First-principles data

We ran ωB97M-V//ωB97X-D3(BJ) on gaseous HfH (name: hafnium monohydride) (remark: spin-contaminated) and found that its cation relaxation energy (E_relaxed − E_neutral geometry) is -0.06 eV. We ran ωB97M-V//ωB97X-D3(BJ) on gaseous ZnHMe (name: hydrido(methyl)zinc) and found that its cation relaxation energy (E_relaxed − E_neutral geometry) is -0.47 eV. We ran ωB97M-V//ωB97X-D3(BJ) on gaseous HfCl2(NH2)2 (name: diamidodichlorohafnium) and found that its cation relaxation energy (E_relaxed − E_neutral geometry) is -0.73 eV. When gaseous NiMe (name: methylnickel) is calculated with ωB97M-V//ωB97X-D3(BJ), the cation relaxation energy (E_relaxed − E_neutral geometry) is -0.02 eV. We ran ωB97M-V//ωB97X-D3(BJ) on gaseous GeMe3I (name: iodotrimethylgermane) and found that its cation relaxation energy (E_relaxed − E_neutral geometry) is -0.30 eV. We ran ωB97M-V//ωB97X-D3(BJ) on gaseous GaF2 (name: gallium difluoride) and found that its cation relaxation energy (E_relaxed − E_neutral geometry) is -1.27 eV and its ΔE for anion relaxation from the neutral equilibrium structure is -0.44 eV. We ran ωB97M-V//ωB97X-D3(BJ) on gaseous TaCl4(OH) (name: tetrachloro(hydroxo)tantalum) and found that its cation relaxation energy (E_relaxed − E_neutral geometry) is -1.23 eV and its ΔE for anion relaxation from the neutral equilibrium structure is -0.30 eV. When gaseous TiCl3(NEt2) (name: trichloro(diethylamido)titanium) is calculated with ωB97M-V//ωB97X-D3(BJ) (remark: the ion is at best metastable), the cation relaxation energy (E_relaxed − E_neutral geometry) is -0.66 eV. We ran ωB97M-V//ωB97X-D3(BJ) on gaseous [AlBr3]2 (name: aluminium tribromide dimer) and found that its cation relaxation energy (E_relaxed − E_neutral geometry) is -1.19 eV and its energy of the relaxed, rearranged anion relative to the anion at the neutral geometry is -1.53 eV. We ran ωB97M-V//ωB97X-D3(BJ) on gaseous Mo(NtBu) (name: (tert-butylimido)molybdenum) (remark: a ground state's spin is unsure) and found that its cation relaxation energy (E_relaxed − E_neutral geometry) is -0.01 eV and its ΔE for anion relaxation from the neutral equilibrium structure is -0.31 eV. We ran ωB97M-V//ωB97X-D3(BJ) on gaseous ReO3H (name: hydridotrioxorhenium) and found that its energy of the rearranged cation relative to the cation at the neutral geometry is -2.82 eV and its ΔE for anion relaxation from the neutral equilibrium structure is -0.38 eV. When gaseous PbS2 (name: lead disulfide) is calculated with ωB97M-V//ωB97X-D3(BJ), the cation relaxation energy (E_relaxed − E_neutral geometry) is -0.11 eV and the ΔE for anion relaxation from the neutral equilibrium structure is -1.31 eV. We ran ωB97M-V//ωB97X-D3(BJ) on gaseous InH(OH2) (name: aquahydridoindium) and found that its cation relaxation energy (E_relaxed − E_neutral geometry) is -0.48 eV. When gaseous SnH2 (name: tin dihydride) is calculated with ωB97M-V//ωB97X-D3(BJ), the ΔE for relaxation of the cation from the neutral geometry to a weakly bound fragment complex is -1.09 eV and the ΔE for anion relaxation from the neutral equilibrium structure is -0.01 eV. We ran ωB97M-V//ωB97X-D3(BJ) on gaseous Ti(OMe)3(SMe) (name: (methanethiolato)trimethoxotitanium) and found that its cation relaxation energy (E_relaxed − E_neutral geometry) is -0.52 eV. When gaseous AuMe(CNMe) (name: methyl(methyl isocyanide)gold) is calculated with ωB97M-V//ωB97X-D3(BJ), the cation relaxation energy (E_relaxed − E_neutral geometry) is -0.19 eV. When gaseous Si(NMe2)(OEt) (name: (dimethylamido)(ethoxo)silicon) is calculated with ωB97M-V//ωB97X-D3(BJ), the cation relaxation energy (E_relaxed − E_neutral geometry) is -0.58 eV. We ran ωB97M-V//ωB97X-D3(BJ) on gaseous Ni(MeCp)(OH) (name: hydroxo(methylcyclopentadienyl)nickel) (remark: spin-contaminated) and found that its cation relaxation energy (E_relaxed − E_neutral geometry) is -0.27 eV. We ran ωB97M-V//ωB97X-D3(BJ) on gaseous La(tBu)Cl2 (name: (tert-butyl)dichlorolanthanum) and found that its energy of the rearranged cation relative to the cation at the neutral geometry is -0.81 eV and its ΔE for anion relaxation from the neutral equilibrium structure is -0.09 eV. When gaseous OsS3 (name: osmium trisulfide) is calculated with ωB97M-V//ωB97X-D3(BJ), the cation relaxation energy (E_relaxed − E_neutral geometry) is -0.19 eV and the ΔE for anion relaxation from the neutral equilibrium structure is -0.14 eV. We ran ωB97M-V//ωB97X-D3(BJ) on gaseous RhO (name: rhodium monoxide) and found that its cation relaxation energy (E_relaxed − E_neutral geometry) is -0.10 eV and its ΔE for anion relaxation from the neutral equilibrium structure is 0.00 eV. When gaseous SeCl(NEtMe) (name: chloro(ethylmethylamido)selenium) is calculated with ωB97M-V//ωB97X-D3(BJ) (remark: the ion is at best metastable), the cation relaxation energy (E_relaxed − E_neutral geometry) is -0.62 eV. When gaseous SiH3O (name: siloxy radical) is calculated with ωB97M-V//ωB97X-D3(BJ), the energy of the rearranged cation relative to the cation at the neutral geometry is -5.37 eV and the ΔE for anion relaxation from the neutral equilibrium structure is -0.49 eV. When gaseous BBr3(SMe2) (name: tribromo(dimethyl sulfide)boron) is calculated with ωB97M-V//ωB97X-D3(BJ) (remark: DFT may falsely share the charge between the ion's pieces), the ΔE for relaxation of the cation from the neutral geometry to a weakly bound fragment complex is -0.57 eV. We ran ωB97M-V//ωB97X-D3(BJ) on gaseous BCl2(StBu) (name: (tert-butanethiolato)dichloroborane) and found that its cation relaxation energy (E_relaxed − E_neutral geometry) is -0.44 eV. When gaseous TeCl(SMe) (name: chloro(methanethiolato)tellurium) is calculated with ωB97M-V//ωB97X-D3(BJ), the cation relaxation energy (E_relaxed − E_neutral geometry) is -0.24 eV and the ΔE for anion relaxation from the neutral equilibrium structure is -1.24 eV. When gaseous Ru(OAc)3 (name: tris(acetato)ruthenium) is calculated with ωB97M-V//ωB97X-D3(BJ), the cation relaxation energy (E_relaxed − E_neutral geometry) is -0.32 eV and the ΔE for anion relaxation from the neutral equilibrium structure is -0.34 eV. We ran ωB97M-V//ωB97X-D3(BJ) on gaseous RuMeCl (name: chloro(methyl)ruthenium) (remark: a ground state's spin is unsure) and found that its cation relaxation energy (E_relaxed − E_neutral geometry) is -1.04 eV and its ΔE for anion relaxation from the neutral equilibrium structure is -0.10 eV. We ran ωB97M-V//ωB97X-D3(BJ) on gaseous ZnHBr (name: bromohydridozinc) and found that its cation relaxation energy (E_relaxed − E_neutral geometry) is -0.16 eV. We ran ωB97M-V//ωB97X-D3(BJ) on gaseous Ir(Me-amd)2 (name: bis(N,N'-dimethylacetamidinato)iridium) (remark: a ground state's spin is unsure) and found that its cation relaxation energy (E_relaxed − E_neutral geometry) is -0.19 eV. When gaseous MoCl(NCMe) (name: (acetonitrile)chloromolybdenum) is calculated with ωB97M-V//ωB97X-D3(BJ) (remark: a ground state's spin is unsure), the cation relaxation energy (E_relaxed − E_neutral geometry) is -0.31 eV. When gaseous PHCl (name: chlorohydridophosphorus) is calculated with ωB97M-V//ωB97X-D3(BJ), the cation relaxation energy (E_relaxed − E_neutral geometry) is -0.14 eV and the ΔE for anion relaxation from the neutral equilibrium structure is -0.15 eV.